## In4SnGeS2 (I-4)
DFT (LDA) results
mean atomic volume: 28.1 A^3/atom